Simulation summary

[r2SCAN] F at an interstitial site near the interface between (001)-oriented silicon and its SiO2 overlayer in model 2, 1.3 Å from interface 1 into the Si, q = +1: bonded to 2 Si, q = -1: bonded to 1 Si (remark: one site in one model; shallow levels aren't counted; includes a wider rearrangement of the stack; its rebonding leaves an atom further out short of a bond; the defect moves or rebonds away from this site; its depth differs with its charge): stable charge state q for E_F = E_V (Si) = 1 e, most stable charge state for a Fermi level at the Si conduction-band edge = -1 e
[TASK] Si vacancy near the Al2O3/Si(001) interface, 1.8 Å into the Si from interface 2, the lower (001) face of Si against Al2O3, at a site bonded to 4 Si (remark: one site in one model; shallow levels aren't counted; a nearby site is lower; a lower state of another sort isn't counted; the defect moves or rebonds away from this site; includes a wider rearrangement of the stack; the carrier is trapped on other atoms nearby): stable charge state q for E_F = E_V (Si) = 0.00 e, most stable charge state for a Fermi level at the Si conduction-band edge = -2 e
[HISS] V_Si-2H complex near the HfO2/Si(001) interface, depth 3.1 Å in the Si, upper (001) face against HfO2, interface 1 (remark: one site in one model; shallow levels aren't counted; the passivant doesn't stay bonded at the defect; includes a wider rearrangement of the stack; its rebonding leaves an atom further out short of a bond; its depth differs with its charge): stable charge state q for E_F = E_V (Si) = 4 e, most stable charge state for a Fermi level at the Si conduction-band edge = -1 e
[r2SCAN] interstitial Cl near the interface of HfO2/SiO2 on Si(001) (model 2), 1.7 Å into the amorphous SiO2 from interface 4, the lower (001) face of Si against SiO2, bonded to 1 Si at charge +1, bonded to 1 Hf + 1 Si at charge -1 (remark: one site in one model; shallow levels aren't counted; its rebonding leaves an atom further out short of a bond; its depth differs with its charge): stable charge state q for E_F = E_V (Si) = 1 e, most stable charge state for a Fermi level at the Si conduction-band edge = -1 e